{"compound": "C2 Cd1 N2 Ni1", "space_group": "#157", "method": "r2SCAN", "ΔHf [eV per atom]": 0.34}
{"compound": "Sn2 Te3 Tl2", "space_group": "#199", "method": "r²SCAN+rVV10", "magnetic moment [μB/atom]": 0.00}